DFT results

## Te4Bi3AsSe2 (space group Cm)
optB86b-vdW results
formation energy: -0.23 eV/atom

## YNi4Ge (space group Cmmm)
rSCAN results
remark: doubtful: it includes the strain energy of another functional's geometry
formation energy: -0.50 eV/atom